A Ga atom (neighbours O at 1.86, 1.91 and 1.93 Å; nearest metal Zn at 3.02 Å; 1.8 Å from the defect) with the most spin in its sphere at an O vacancy holding one H (charge 0; as H on metal; the missing O was bonded to 1 Ga and 2 Zn; nearest metals Ga at 1.8 Å, Zn at 1.9 Å, Zn at 1.9 Å, Zn at 3.2 Å and Zn at 3.3 Å) in amorphous gallium-zinc oxide (1:5 Ga:Zn) was studied in LAK on r²SCAN geometries (remark: not checked against measurements; a learned potential made the glass; it may ionize in a larger cell; the isotropic part lacks core polarization; this form is never the stable one in HSE06), where its isotropic hyperfine parameter for ⁶⁹Ga equals 3625 MHz, its smallest-magnitude principal value of the ⁶⁹Ga hyperfine tensor equals 3551 MHz, its principal value of A(⁶⁹Ga) with the second-largest magnitude equals 3553 MHz and its largest-magnitude ⁶⁹Ga A-tensor principal component equals 3772 MHz.